- Sc₂AsN (No. 123): r2SCAN (remark: doubtful: the cell and its end members may not have kept one structure) enthalpy of mixing ΔH_mix from the Fm-3m end members ScN and ScAs 569.3 meV/atom